We ran PBEsol on cubic perovskite SrNbO3 (No. 221) (under uniaxial strain of -1% in the [001] direction) and found that its energy relative to the unstrained cell is 1.253 meV/atom and its uniaxial stress, positive in tension is -3.197 GPa.
We ran CHGNet 0.3.0 (machine-learned potential) on HfTaTi2O8 (No. 47) (+1% (001) biaxial strain, out-of-plane dimension fixed) and found that its energy relative to the unstrained cell is 3.726 meV/atom and its mean in-plane stress, positive in tension is 5.005 GPa.
We ran PET-MAD-S 1.6 (machine-learned potential) on MgAgAs-type TiPtGe (+1% (111) biaxial strain, out-of-plane dimension fixed) and found that its energy relative to the unstrained cell is 3.973 meV/atom and its mean in-plane stress, positive in tension is 3.518 GPa.
We ran r2SCAN on wurtzite indium nitride (under uniaxial strain of +3% in the [0001] direction) and found that its energy relative to the unstrained cell is 7.905 meV/atom and its uniaxial stress, positive in tension is 5.641 GPa.